- Cu3 Ni1 Pt1 Sc3 (space group P-62c): r2SCAN meta-GGA density of states within about 0.4 eV of the Fermi energy 0.674 states/eV per atom, excess enthalpy over a mechanical mixture of P-62m Sc3Ni2Cu3 and P-62m Sc3Pt2Cu3 10.20 meV per atom
- Hf1 Se6 Ta1 Zr1 (space group P3m1): HSE12 density of states within about 0.4 eV of the Fermi energy 0.205 states/eV per atom
- Ag1 Ga2 Se4 (space group P-42m), Li at the Ag position (Li_Ag), 1 in 4: r2SCAN+rVV10 density of states within about 0.4 eV of the Fermi energy 0.405 states/eV per atom
- Ge2 Si5 Sn1 (space group P3m1), neutral Ge interstitial (Ge_i), 48-atom cell: BEEF-vdW density of states within about 0.4 eV of the Fermi energy 0.218 states/eV per atom
- In3 Zr5 (space group Cmmm), Mg at the In position (Mg_In) (next to 4 In and 8 Zr), 16.7% Mg: HSE06 hybrid DFT density of states within about 0.4 eV of the Fermi energy 0.681 states/eV per atom
- Al3 Ca2 Mg1 Pt4 (space group P-4m2), Ag at the Mg position (Ag_Mg), 1 in 4: vdW-DF2 density of states within about 0.4 eV of the Fermi energy 0.428 states/eV per atom
- Ga1 Si2 Ti5 (space group I4/mcm), neutral Ga-on-Ti antisite defect (Ga_Ti) (11-fold site), 32-atom cell: DFT (PBEsol) density of states within about 0.4 eV of the Fermi energy 1.004 states/eV per atom
- Li4Ba2Cd4SiGe3 (space group Cm): OFR2 density of states within about 0.4 eV of the Fermi energy 0.245 states/eV per atom
- Ca2Ag5Zn2 (space group P4/mmm): r2SCAN meta-GGA density of states within about 0.4 eV of the Fermi energy 0.367 states/eV per atom
- Al8 Fe5 (space group I-43m): HSE06 hybrid DFT density of states within about 0.4 eV of the Fermi energy 0.294 states/eV per atom, spin polarization near EF -6.57 %, largest single-site spin moment (m_max) 2.863 μB
- Zr4NiCu (space group P4/mcc), neutral Zr vacancy, 24-atom cell: DFT (PBEsol) density of states within about 0.4 eV of the Fermi energy 1.102 states/eV per atom
- D022 TaPd3 (space group I4/mmm), Mg substituting for Pd (site 1 of 2), 1 in 27: HSE12s density of states within about 0.4 eV of the Fermi energy 0.304 states/eV per atom